r2SCAN+rVV10 run on RaCO3 (radium carbonate) (Pmmn, no. 59) finished: volume = 14.0 Å³/atom
DFT (r2SCAN) run on Ca3AgSi3(20-1) surface (C2/m, no. 12) (remark: on (20−1), N next to Ca, H to Ca and Si) finished: barrier to splitting gaseous NH3 in r2SCAN = 0.08 eV, barrier to splitting adsorbed NH3 in r2SCAN = 0.92 eV, transition-state energy for splitting NH3 in r2SCAN = 0.08 eV, energy of NH3's fragments side by side in r2SCAN = -0.78 eV